DFT results

bare TiN(100), Cl atom (bonded to Mo) of intact adsorbed MoOCl4, coverage 0.86 per nm² | r2SCAN on r2SCAN+rVV10 geometries (remark: partly dissociated, with a bond stretched by over 18%; may be in another magnetic state; a charge-transfer final state, so the main line may lie higher; may include a change of magnetic state) | Bader charge on core-ionised Cl, counting the hole's positive charge: 0.03 e | Bader electrons gained by the adsorbate upon core-hole creation (overestimates the charge transfer): 0.83
tetragonal WSi₂ (space group I4/mmm, No. 139), Cl bound to the Si vacancy, Cl coordinated by 5 W and 5 Si | r2SCAN meta-GGA | net Bader charge of chlorine: -0.71 e | Cl Bader volume: 14.4 Å^3
surface-hydroxylated (0001) α-Al₂O₃ (areal density of bridging OH = 15.3 nm⁻²), Cl atom (in Cl3Ta; bonded to Ta) of the adsorbed product of the step O-H* + O-TaCl4* → (O)2TaCl3* + HCl (earlier: TaCl5 binds at O-H and loses Cl as HCl), θ = 0.73 nm⁻² | r2SCAN on r2SCAN+rVV10 geometries (remark: the product may have lower forms) | Cl Bader charge (ground state): -0.56 e | Bader charge on core-ionised Cl, counting the hole's positive charge: 0.10 e | Bader electrons gained by the adsorbate upon core-hole creation (overestimates the charge transfer): 0.26
bare θ-TaN(0001), ending in Ta, Cl atom (bonded to 3 Ta of the surface; one of 2 alike) of reacted HfCl4 (split into Cl2Hf (on Ta) and 2 × Cl (on Ta)), θ = 1.12 nm⁻² | r2SCAN on r2SCAN+rVV10 geometries (remark: the surface is metastable, as it has a lower form; other products may be lower) | Cl Bader charge (ground state): -0.73 e | Bader charge on core-ionised Cl, counting the hole's positive charge: -0.20 e | Bader electrons gained by the adsorbate upon core-hole creation (overestimates the charge transfer): 0.55
hydroxylated monoclinic ZrO₂(1̄11) surface (4.5 bridging OH/nm²), Cl atom (bonded to B; accepting an H bond from O) of intact adsorbed BCl3, θ = 0.75 nm⁻² | r2SCAN on r2SCAN+rVV10 geometries (remark: a bond of the surface opens) | Cl Bader charge (ground state): -0.71 e | Bader charge on core-ionised Cl, counting the hole's positive charge: 0.02 e | Bader electrons gained by the adsorbate upon core-hole creation (overestimates the charge transfer): 0.17
VN (space group P-6m2), Cl trapped at a vacancy of V, Cl next to 6 N and 3 V | r2SCAN meta-GGA | net Bader charge of chlorine: -0.22 e | Cl Bader volume: 12.9 Å^3